DFT results

formula	symmetry	case	functional	result
trigonal Cd5HgS5Se	P3m1	-	PET-MAD-S 1.6 (machine-learned potential)	volume 26.0 Å3/atom
Pb2Si2CGe3	Cm	-	PBEsol	volume 22.7 Å3/atom
CSbO3	R-3m	-	MS-B86bl	electron effective mass 0.38 m0
rhombohedral In5Al3P8	R3m	-	PBEsol	formation enthalpy -0.32 eV/atom
TiSnPtS6	R3	-2.4% biaxial strain in the (0001) plane	HSEsol+SOC	calculated band gap Eg 1.54 eV
trigonal Lu2AlGaW2O12	P-3	-	PET-OMAD-S (machine-learned potential)	shear modulus (VRH average) 61.48 GPa; Young's modulus E in the Hill approximation 149.7 GPa; elastic stiffness c11 187.7 GPa; elastic stiffness c12 58.23 GPa; elastic stiffness c13 37.87 GPa; elastic stiffness c33 158.3 GPa
W2IrRu	P4/mmm	-	PET-OMat-S (machine-learned potential)	volume 15.1 Å3/atom
Ga3P2As	I-4m2	-2% biaxial strain in the (001) plane	SCAN	calculated band gap Eg 1.47 eV
orthorhombic SiGe	Fmmm	at 3 GPa	GFN1-xTB (tight binding)	volume 23.3 Å3/atom
tetragonal WNi3Zn2	P4/mmm	-	HSE06	volume 12.2 Å3/atom
hexagonal ZnMoN2	P63/mmc	+0.5% biaxial strain in the (0001) plane	HSE12	calculated direct band gap 2.643 eV
rhombohedral In5As4Sb	R3m	-0.75% uniaxial strain along [11-20]	HSE06	strain-induced change in total energy 0.337 meV atom⁻¹; axial stress under uniaxial loading (tensile positive) -0.547 GPa